{"compound": "amorphous In-Zn oxide (In:Zn = 1:1)", "system": "O atom (bonded to 3 In; 3.22 Å from the defect) at an O vacancy holding one H (charge +1; as H on metal; the missing O was bonded to 3 In and 1 Zn; nearest metals Zn at 1.8 Å, In at 2.2 Å, In at 2.3 Å, In at 2.8 Å and In at 2.9 Å)", "method": "r²SCAN", "remark": "such values missed their lab check; a learned potential made the glass", "¹⁷O QCC (C_Q) [MHz]": 4.41, "asymmetry parameter of the nuclear quadrupole interaction": 0.25}
{"compound": "a-InGaZnO (In:Ga:Zn = 5:1:6)", "system": "O atom (neighbours Zn at 1.96 Å (which has 5 O), Zn at 1.98 Å (3 O), Zn at 1.99 Å (5 O), Zn at 2.30 Å (5 O), Zn at 2.44 Å (5 O); 3.79 Å from the defect) at an O vacancy holding one H (charge -1; as H on metal; the missing O was bonded to 2 In and 2 Zn; nearest metals Zn at 2.0 Å, In at 2.0 Å, Zn at 2.2 Å, In at 2.4 Å and Zn at 3.1 Å)", "method": "HSE06 on r²SCAN geometries", "remark": "such values missed their lab check; a learned potential made the glass; it may ionize in a larger cell; metals trap two of the electrons, and in HSE06 such forms are almost never as stable as charge +1", "¹⁷O QCC (C_Q) [MHz]": -1.86, "asymmetry parameter of the nuclear quadrupole interaction": 0.60}